Computed values

[DFT-r2SCAN] RbNaSO4 in P31c: electron effective mass in the ab plane = 0.57 m_e, electron effective mass along c = 0.61 m_e